Simulation summary

* SnPtO4 (P2/m): r2SCAN formation energy -1.24 eV/atom
* Pd2AgSn (P4/mmm, #123): r2SCAN (remark: doubtful: it relaxed to a cell whose proportions differ from the given one's by over 8%) cell volume per atom 16.9 Å^3/atom